1. Sc2IrIn (No. 225): r²SCAN enthalpy of formation -0.73 eV/atom
2. Rb3ScP2 (Ibam): r²SCAN net magnetization 0.00 μB per atom
3. LiZn2 (Cmcm): r²SCAN integrated solar absorptance A_sol of an optically flat surface 28 %, plasmonic figure of merit −ε′/ε″ at 250 nm 1.82, reflectivity at 250 nm 72 %, visible light transmittance of a film 10 nm thick 25 %, variation of reflectance R with polarisation at 250 nm 6 points
4. Ba4BiS5 (No. 87): r²SCAN+rVV10 mean atomic volume 31.0 Å^3/atom
5. potassium nickel(IV) periodate (No. 149): r²SCAN+U mean atomic volume 14.3 Å^3/atom
6. CaBe3O4 (No. 190): r²SCAN mass density 2.80 g/cm^3, E_coh per atom 6.07 eV/atom
7. Cs2Pd3PtH2 (No. 166): r²SCAN highest zone-centre vibrational wavenumber excluding the longitudinal-optical (LO) shift 1244 cm⁻¹, frequency of the most intense IR-active mode 892 cm⁻¹, IR intensity ratio I_max/ΣI 74 %, integrated intensity of the strongest infrared band 1123 km/mol per formula unit, total IR intensity per unit volume 10.14 km/mol per Å³
8. Rb2Zn3Te4 (No. 21): r²SCAN+rVV10 mass density 5.11 g/cm^3, energy relative to the most stable decomposition products 19 meV atom⁻¹, E_coh per atom 2.66 eV/atom
9. Ca(ClO2)2 (C2): r²SCAN enthalpy of formation -0.77 eV/atom; vs expt.: Ca(ClO2)2 (phase not stated): formation enthalpy = -162.1 kcal/mol (298 K)
10. FeBe3 (No. 194): r²SCAN net magnetization 0.45 μB per atom
11. TlAlTe2 (No. 140): r²SCAN, of the electrons alone, at long wavelengths birefringence Δn 0.040, refractive index n 3.130
12. CuBr (P4/nmm): r²SCAN mass density 5.23 g/cm^3, energy relative to the most stable decomposition products 51 meV atom⁻¹, E_coh per atom 2.94 eV/atom; vs expt.: CuBr (F-43m): cohesive energy = 134.8 kcal/mol (298 K); CuBr (γ, F-43m): density = 5.137 g/cm³ (289 K, pycnometry)
13. rubidium monouranate (No. 139): HSE06 computed E_gap 3.80 eV
14. ScGa3Al2 (No. 164): r²SCAN enthalpy of formation -0.32 eV/atom
15. PbCN2 (Pnma): r²SCAN mass density 6.37 g/cm^3, energy relative to the most stable decomposition products 64 meV atom⁻¹, E_coh per atom 4.95 eV/atom; vs expt.: density = 6.8 g/cm³
16. InBr (I41/amd): r²SCAN+rVV10 mass density 5.18 g/cm^3, energy relative to the most stable decomposition products -18 meV atom⁻¹, E_coh per atom 2.80 eV/atom; vs expt.: InBr (orthorhombic, Cmcm): density = 4.96 g/cm³